How well do first-principles methods describe Ca2SnS4 (Pnma)?

Density
- calculated, r²SCAN+rVV10: 2.94 g/cm³
- calculated, HSE06: 2.87 g/cm³
- calculated, r²SCANh: 2.89 g/cm³
- calculated, r2SCAN: 2.89 g/cm³
- expt.: 2.9256 g/cm³ (orthorhombic, calculated from X-ray cell)